First-principles data

We ran SCAN on a Lu-on-Nb substitution in Cr3Si-type AlNb₃ (16.7% Lu substitution) and found that its density of states within about 0.4 eV of the Fermi level is 1.110 states/eV per atom.
When Fe₃MgO₄ (Pm-3m, cubic) is calculated with mBEEF, the energy of formation is -1.61 eV per atom.
When Rh₂YAs₂(100) (P4/nmm, tetragonal) (6.2-Å-thick slab) is calculated with r²SCAN, the mean distance to the nearest neighbour is 2.532 Å, the distance between the film's outermost nuclei is 5.001 Å and the shortest distance between two atoms is 2.330 Å.
When a Sb-on-Si substitution in hexagonal Nb₅Si₃ (1/12 substitution) is calculated with HSE, the density of states within about 0.4 eV of the Fermi level is 0.414 states/eV per atom.
When a neutral Al vacancy in Al₂CuSe₄ (P-42m, tetragonal) (relative to the pure elements, supercell of 28 atoms) is calculated with r²SCAN+SOC (remark: doubtful: it includes the strain energy of another functional's geometry), the defect formation energy is 3.77 eV.
When TlCsO₂ (R-3m, rhombohedral) is calculated with MVS (remark: doubtful), the hole mass (harmonic mean over directions) is 1.218 m_e.
When a neutral Pt vacancy (site 1 of 2) in Ni₁₂Pt₂Si₇ (P-6, hexagonal) (relative to the pure elements, supercell of 42 atoms) is calculated with r²SCAN+rVV10+SOC (remark: doubtful: it includes the strain energy of another functional's geometry), the defect formation energy is 1.09 eV.
When BaYPd2Ga2 (P-3m1) is calculated with GGA-PBEsol, the lowest optical phonon at the zone centre (negative if imaginary) is 54.10 cm⁻¹.
We ran rVV10 on BiPtBa (P-6m2, hexagonal) and found that its density of states within about 0.4 eV of the Fermi level is 0.675 states/eV per atom.
When a neutral Pt vacancy (next to 8 Ni and 4 Pt) in NiPt (C2/m) (32-atom cell, Ni-rich) is calculated with r²SCAN+rVV10 (remark: doubtful: it includes the strain energy of another functional's geometry), the defect formation energy is 1.84 eV.
We ran HSE on a neutral Ba-on-Na antisite defect in Ba₃Na₃AsSb₂ (P-62m, hexagonal) (supercell of 27 atoms) and found that its calculated widest gap near the Fermi level is 1.192 eV and its calculated gap between filled and empty levels is 0.000 eV.
When a Pb-on-Sn substitution (site 1 of 2) in SnZrS₃Se (P3m1, trigonal) (1/6 substitution) is calculated with rev-vdW-DF2, the substitution energy is 1.29 eV.
We ran rev-vdW-DF2 on a nanosheet of NiO₂ and found that its ionization potential is 8.42 eV.
When a nanosheet of Pt₂Se₃Te is calculated with DFT-LDA, the ionization potential is 5.38 eV.
When B substituting for Si (site 1 of 2) in MoSi7C8 (I-4m2) (1 in 14) is calculated with GGA-PBEsol, the density of states within about 0.4 eV of the Fermi level is 0.195 states/eV per atom, the spin polarisation near the Fermi level is 4.18 %, the net spin moment of the cell is 2.317 μB and the largest spin moment on one atom is 0.574 μB.
When Nb₂Si₃C₅ (P3m1, trigonal) is calculated with WC, the density of states within about 0.4 eV of the Fermi level is 0.347 states/eV per atom.
We ran MS1 on a neutral Mg-on-Ti antisite in MgTiCu4 (P4/mmm) (24-atom cell, from the pure elements) (remark: doubtful: it includes the strain energy of another functional's geometry) and found that its defect formation energy is 0.29 eV.
We ran HSE on PtCaRa₂O₆ (Fm-3m, cubic) (remark: doubtful: the cells may differ in a second way, such as a distortion that only some of them made, so their differences needn't come from the stated change) and found that its density of states within about 0.4 eV of the Fermi level is 0.610 states/eV per atom.
We ran HSE on a neutral Hf-on-Al antisite defect (13-fold site) in Al₅Rh₂Hf (I4/mmm, tetragonal) (relative to the pure elements, supercell of 40 atoms) (remark: doubtful: it includes the strain energy of another functional's geometry) and found that its defect formation energy is 0.88 eV.
When a Cd-on-vanadium substitution in L12 Pd₃V (1/8 substitution) is calculated with r²SCAN+D3(BJ)-ATM (remark: doubtful: it includes the strain energy of another functional's geometry), the substitution energy is -0.46 eV.
When Nb₂Ti₃(001) (I4/mmm, tetragonal) (21.8-Å-thick slab) is calculated with r²SCAN+D3(BJ), the density of states within about 0.2 eV of the Fermi level is 1.613 states/eV per atom.
When Al₂PSb(11-20) (R3m, rhombohedral) (4.1-Å-thick slab) is calculated with r²SCAN, the calculated smallest direct gap is 2.141 eV.
We ran HSE on Ga4N3As (Pmn21) (remark: doubtful) and found that its density of states within about 0.4 eV of the Fermi level is 0.058 states/eV per atom.
We ran LMBJ on Pm₂O₃ (P-3m1, trigonal) (remark: 4f levels left out) and found that its calculated widest gap near the Fermi level is 5.523 eV and its calculated gap between filled and empty levels is 5.523 eV.